First-principles data

RPBE//rev-vdW-DF2 gives Al(CH3)I(ads) → Al(CH3)(ads) + I(ads) on Al-terminated Al3Ti(110) (remark: this method puts whole depositions too far uphill) a reaction energy at infinite separation of the adsorbed species of 0.04 eV.